Computed values

* (P4NHS4)(NH3) in No. 1: r²SCAN+D4 net spin moment 0.0 μ_B/atom
* GdTa2BeB5 in No. 194: PBEsol, fully quasi-harmonic average linear CTE at 300 K from full quasi-harmonic PBEsol calculations 5.6 10⁻⁶/K
* LiAgO in I4/mmm: r2SCAN meta-GGA E_f -1.1 eV/atom
* RbSrCd4 in Imm2: r2SCAN meta-GGA net spin moment 0.0 μ_B/atom